According to B3LYP-D4/C-PCM, the second intermediate formed when the Si–N bond of the silicon nitride cluster model SiF3–NHSiH3 is cleaved by acid hydrolysis with H3O⁺ in water (2 further explicit waters, etchant at 1 mol/L, associative path; at this point: adduct) has a r(Si–N_leaving) of 1.944 Å, a Si–O bond distance (new bond) of 1.689 Å and an angle between the newly bound group and the leaving group at the reaction center of 89 deg.

At the B3LYP-D4/C-PCM level, Int2 (SiF3-NHSi(CH3)3 + H3PO4, Si–N cleavage, SiCN cluster model, aq.) (3 further explicit waters, etchant at 1 mol/L, associative path; at this point: adduct) shows a r(Si–N_leaving) of 1.908 Å, a Si–O bond distance (new bond) of 1.661 Å and an angle between the newly bound group and the leaving group at the reaction center of 91 deg.

At the B3LYP-D4/C-PCM level, the third reaction intermediate for OH⁻-induced rupture of the Si-N bond in a Si(NH2)3-NH2 cluster representing silicon nitride, in aqueous solution (1 further explicit water, etchant at 1 mol/L, associative path; at this point: adduct) shows a r(Si–N_leaving) of 2.307 Å, a Si–O bond distance (new bond) of 1.696 Å and an angle between the newly bound group and the leaving group at the reaction center of 177 deg.

According to B3LYP-D4/C-PCM, the fifth transition state in the aqueous cleavage of the Si-N bond of Si(NH2)2F-N(SiH3)2 (a cluster model of silicon nitride) by H2PO4⁻ (3 further explicit waters, etchant at 1 mol/L, associative path; at this point: Si-N breaks) has a r(Si–N_leaving) of 3.046 Å and a magnitude of the imaginary vibrational frequency of 47 cm^-1.

According to B3LYP-D4/C-PCM, the fourth transition state in the aqueous cleavage of the Si-N bond of SiF3-N(CH3)2 (a cluster model of SiCN) by water (3 further explicit waters, in pure water, associative path; at this point: Si-N breaks and 2 H transfers) has a r(Si–N_leaving) of 3.153 Å and a magnitude of the imaginary vibrational frequency of 155 cm^-1.

At the ωB97X-D3(BJ) level, the reactant complex of the gas-phase addition MoOCl4 + SiH3N(CH3)2 → Mo(N(CH3)2)(SiH3O)Cl4 (S = 0) shows a r(Si–N) of the scissile bond of 1.81 Å, a Mayer bond index of the Si-N bond that the reaction cleaves of 0.84, a molybdenum–nitrogen distance for the bond that the reaction forms of 2.37 Å, a Mo-N Mayer bond order (bond formed by the reaction) of 0.40, a silicon–oxygen distance for the bond that the reaction forms of 3.61 Å and a Si-O Mayer bond order (bond formed by the reaction) of 0.00.

According to B3LYP-D4/C-PCM, the second intermediate (IM2) in Si-N bond cleavage by H3PO4(aq) in silicon nitride modeled as the cluster Si(NHSiH3)2(NH2)-NH2 (3 further explicit waters, etchant at 1 mol/L, associative path; at this point: adduct) has a r(Si–N_leaving) of 1.986 Å, a Si–O bond distance (new bond) of 1.670 Å and an angle between the newly bound group and the leaving group at the reaction center of 85 deg.

At the B3LYP-D4/C-PCM level, the intermediate in the aqueous cleavage of the Si-N bond of Si(OPO(OH)2)(OH)2-NHSiH3 (a cluster model of nitride in phosphoric acid) by H2F3⁻ (3 further explicit waters, etchant at 1 mol/L, associative path; at this point: adduct) shows a r(Si–N_leaving) of 1.979 Å, a Si–F bond distance (new bond) of 1.689 Å and an angle between the newly bound group and the leaving group at the reaction center of 175 deg.

At the B3LYP-D4/C-PCM level, intermediate II of the aqueous-phase, H3PO4-assisted hydrolysis of Si–N in SiF3–NHSi(CH3)3 (SiCN cluster) (3 further explicit waters, etchant at 1 mol/L, associative path; at this point: adduct) shows a r(Si–N_leaving) of 1.906 Å, a Si–O bond distance (new bond) of 1.668 Å and an angle between the newly bound group and the leaving group at the reaction center of 87 deg.

At the B3LYP-D4/C-PCM level, TS-1 of the aqueous Si–N bond cleavage of Si(NH2)2(OH)–NH2 (cluster representing Si3N4) by OH⁻ with N(CH3)4⁺ (3 further explicit waters, etchant at 1 mol/L, its parts already together, associative path; at this point: Si-O forms and H transfer) shows a r(Si–N_leaving) of 1.752 Å, a magnitude of the imaginary vibrational frequency of 168 cm^-1, a length of the partially formed Si-O bond of 2.480 Å and an angle of the bond being formed to the leaving-group bond of 78 deg.

According to B3LYP-D4/C-PCM, the third saddle point along the aqueous F⁻-mediated Si-N bond breaking of Si(OH)3-NHSiH3 (cluster model for silicon nitride) (2 further explicit waters, etchant at 1 mol/L, associative path; at this point: H transfer) has a r(Si–N_leaving) of 2.076 Å and a magnitude of the imaginary vibrational frequency of 698 cm^-1.

According to B3LYP-D4/C-PCM, the second activated complex in the rupture of the Si–N bond of SiF3–NHSiH3 (a cluster mimicking silicon nitride) by OH⁻ in aqueous medium (no further explicit waters, etchant at 1 mol/L, associative path; at this point: Si-N breaks and H transfer) has a r(Si–N_leaving) of 2.009 Å and a magnitude of the imaginary vibrational frequency of 1515 cm^-1.

At the B3LYP-D4/C-PCM level, the second transition state in the aqueous cleavage of the Si-N bond of SiF3-NHSi(NH2)3 (a cluster model of silicon nitride) by HF with H3O⁺ (3 further explicit waters, etchant at 1 mol/L, its parts already together, associative path; at this point: H transfer) shows a r(Si–N_leaving) of 1.807 Å and a magnitude of the imaginary vibrational frequency of 930 cm^-1.

At the B3LYP-D4/C-PCM level, intermediate 2 for F⁻-mediated cleavage of the Si–N bond of SiF3–N(SiH3)2, a cluster model of silicon nitride, in water (2 further explicit waters, etchant at 1 mol/L, associative path; at this point: adduct) shows a r(Si–N_leaving) of 1.816 Å, a Si–O bond distance (new bond) of 1.978 Å and an angle between the newly bound group and the leaving group at the reaction center of 88 deg.

At the B3LYP-D4/C-PCM level, the transition state of the first step of aqueous silicon–nitrogen bond cleavage by H3PO4 in the silicon nitride model compound Si(NH2)3–NH2 (2 further explicit waters, etchant at 1 mol/L, associative path; at this point: Si-O forms and H transfer) shows a r(Si–N_leaving) of 1.873 Å, a magnitude of the imaginary vibrational frequency of 37 cm^-1, a length of the partially formed Si-O bond of 2.820 Å and an angle of the bond being formed to the leaving-group bond of 168 deg.

At the B3LYP-D4/C-PCM level, the second transition state in the aqueous cleavage of the Si-N bond of Si(OSiH3)2(NH2)-NHSiH3 (a cluster model of silicon oxynitride) by OH⁻ with N(CH3)4⁺ (3 further explicit waters, etchant at 1 mol/L, its parts already together, associative path; at this point: Si-N breaks and 2 H transfers) shows a r(Si–N_leaving) of 1.964 Å and a magnitude of the imaginary vibrational frequency of 1053 cm^-1.

According to B3LYP-D4/C-PCM, the fourth transition state in the aqueous cleavage of the Si-N bond of Si(NH2)F2-NHSiH3 (a cluster model of silicon nitride) by HO2⁻ (keeping its O-O bond) (3 further explicit waters, etchant at 1 mol/L, associative path; at this point: H transfer) has a r(Si–N_leaving) of 1.907 Å and a magnitude of the imaginary vibrational frequency of 800 cm^-1.

According to B3LYP-D4/C-PCM, the first intermediate formed when OH⁻ cleaves the Si-N bond of Si(NH2)2F-NHSiH3 (a silicon nitride model cluster) in water (6 further explicit waters, etchant at 1 mol/L, associative path; at this point: adduct) has a r(Si–N_leaving) of 1.751 Å, a Si–O bond distance (new bond) of 1.788 Å and an angle between the newly bound group and the leaving group at the reaction center of 93 deg.

At the B3LYP-D4/C-PCM level, the second activated complex in the rupture of the Si–N bond of Si(NH2)2(OH)–NHSiH3 (a cluster mimicking silicon nitride) by OH⁻ in aqueous medium (4 further explicit waters, etchant at 1 mol/L, associative path; at this point: H transfer) shows a r(Si–N_leaving) of 1.752 Å and a magnitude of the imaginary vibrational frequency of 912 cm^-1.

At the B3LYP-D4/C-PCM level, the transition state of the second step of aqueous silicon–nitrogen bond cleavage by HF in the silicon nitride model compound Si(OH)3–NHSiH3 (no further explicit waters, etchant at 1 mol/L, associative path; at this point: Si-N breaks) shows a r(Si–N_leaving) of 2.730 Å and a magnitude of the imaginary vibrational frequency of 130 cm^-1.

At the B3LYP-D4/C-PCM level, the first intermediate in the aqueous cleavage of the Si-N bond of Si(OSiH3)3-NHSiH3 (a cluster model of silicon oxynitride) by H2PO4⁻ (3 further explicit waters, etchant at 1 mol/L, associative path; at this point: adduct) shows a r(Si–N_leaving) of 1.739 Å.

At the ωB97X-V level, the transition state of the gas-phase ligand exchange Mo(N(CH3)2)4 + Si2H6 → MoH(N(CH3)2)3 + CH3N(CH3)SiH2SiH3 (triplet PES, step 2/2) shows a silicon–nitrogen distance for the bond that the reaction forms of 1.98 Å and a Si-N Mayer bond order (bond formed by the reaction) of 0.61.

According to B3LYP-D4/C-PCM, the fourth intermediate in the aqueous cleavage of the Si-N bond of SiF2-NH in the ring SiF2NH(SiH2NH)3 (a cluster model of silicon nitride) by F⁻ (3 further explicit waters, etchant at 1 mol/L, associative path; at this point: adduct) has a r(Si–N_leaving) of 1.988 Å, a Si–O bond distance (new bond) of 1.763 Å and an angle between the newly bound group and the leaving group at the reaction center of 87 deg.

At the B3LYP-D4/C-PCM level, the second intermediate in the aqueous cleavage of the Si-N bond of Si(NH2)(OH)2-N(SiH3)2 (a cluster model of silicon nitride) by HF with HCl (3 further explicit waters, etchant at 1 mol/L, its parts already together, associative path; at this point: adduct) shows a r(Si–N_leaving) of 1.996 Å, a Si–F bond distance (new bond) of 1.640 Å and an angle between the newly bound group and the leaving group at the reaction center of 87 deg.

At the B3LYP-D4/C-PCM level, the transition state of the second step of aqueous silicon–nitrogen bond cleavage by H3PO4 in the silicon nitride model compound Si(OH)3–NHSi(NH2)3 (3 further explicit waters, etchant at 1 mol/L, associative path; at this point: Si-N breaks) shows a r(Si–N_leaving) of 2.490 Å and a magnitude of the imaginary vibrational frequency of 109 cm^-1.

At the B3LYP-D4/C-PCM level, the first TS of Si-N bond scission by the H2F3⁻ ion in aqueous solution (Si(NHSiH3)(OH)2-NHSiH3 cluster model of silicon nitride) (3 further explicit waters, etchant at 1 mol/L, associative path; at this point: Si-F forms and H transfer) shows a r(Si–N_leaving) of 1.884 Å, a magnitude of the imaginary vibrational frequency of 96 cm^-1, a length of the partially formed Si-F bond of 2.436 Å and an angle of the bond being formed to the leaving-group bond of 174 deg.

At the B3LYP-D4/C-PCM level, the second transition state in the aqueous cleavage of the Si-N bond of Si(OPO(OH)2)(OH)2-NHSiH3 (a cluster model of nitride in phosphoric acid) by HO2⁻ (keeping its O-O bond) (3 further explicit waters, etchant at 1 mol/L, associative path; at this point: Si-N breaks) shows a r(Si–N_leaving) of 2.576 Å and a magnitude of the imaginary vibrational frequency of 120 cm^-1.

At the B3LYP-D4/C-PCM level, the second transition state in the aqueous cleavage of the Si-N bond of Si(CH3)(NH2)2-NHSiH3 (a cluster model of SiCN) by HF with HCl (3 further explicit waters, etchant at 1 mol/L, its parts already together, associative path; at this point: 2 H transfers) shows a r(Si–N_leaving) of 1.773 Å and a magnitude of the imaginary vibrational frequency of 580 cm^-1.

At the B3LYP-D4/C-PCM level, the second intermediate in the aqueous cleavage of the Si-N bond of Si(NH2)2-NH in the ring Si(NH2)2NH(SiH2NH)3 (a cluster model of silicon nitride) by water (3 further explicit waters, in pure water, associative path; at this point: adduct) shows a r(Si–N_leaving) of 1.979 Å, a Si–O bond distance (new bond) of 1.654 Å and an angle between the newly bound group and the leaving group at the reaction center of 93 deg.

According to B3LYP-D4/C-PCM, first intermediate, Si-N hydrolysis of SiF3-N(SiH3)2 (silicon nitride cluster) by H₂O, aq. (6 further explicit waters, in pure water, associative path; at this point: adduct) has a r(Si–N_leaving) of 1.739 Å, a Si–O bond distance (new bond) of 1.715 Å and an angle between the newly bound group and the leaving group at the reaction center of 123 deg.

According to B3LYP-D4/C-PCM, the first intermediate in the aqueous cleavage of the Si-N bond of Si(NH2)F2-NHSiH3 (a cluster model of silicon nitride) by F⁻ with NH4⁺ (3 further explicit waters, etchant at 1 mol/L, its parts already together, associative path; at this point: adduct) has a r(Si–N_leaving) of 1.724 Å.

At the ωB97X-D3(BJ) level, the transition state of the gas-phase ligand exchange Al(N(CH3)2)3 + Si2H6 → AlH(N(CH3)2)2 + CH3N(CH3)SiH2SiH3 (singlet path) shows a r_Si–N (forming bond) of 2.25 Å and a Mayer bond index for the forming Si-N bond of 0.35.